- Co3Ni2Si10 (C2/m), (100) surface, 10.9 Å film: LDA work function φ 5.07 eV